Compound, Case, Functional, Remark, C 1s core-electron binding energy (CEBE) from the adsorbate-free substrate's vacuum level on a scale anchored to one measured line [eV]
amorphous SiO2 with 4.1 OH per nm², "C atom (in C2H8NSi; bonded to 3 H and N; one of 2 alike) of the adsorbed product of the step O-SiH(NMe2)2* → O-SiH2(NMe2)* + MeN=CH2 (earlier: SiH(NMe2)3 binds at O-H and loses NMe2 as HNMe2), coverage 0.69 per nm²", PBEsol ΔSCF on r2SCAN+rVV10 geometries, "its lab check passed, but had no case like this; one small patch, and a learned potential made the glass; the surface is metastable, as it has a lower form; the product may have lower forms", 291.33